Calculated properties

compound  symmetry  theory  remark  mixing energy relative to MoSi2 and MoGe2 in the P6222 structure [meV per atom]
Mo3SiGe5  C2  HSE03  doubtful: it includes the strain energy of another functional's geometry  14.65